{"formula": "single Al impurity in carbon-doped silicon oxide (SiCOH) with 25% CH2 bridging", "case": "charge q = +1, EF − E_VBM = Eg/2, mean of the per-cell minimum-energy sites", "xc": "DD-PBE0 on r2SCAN geometries", "remark": "not checked against measurements; the glass is a bond-switching model", "E_sol (ref. free Al atom) [eV]": -2.84}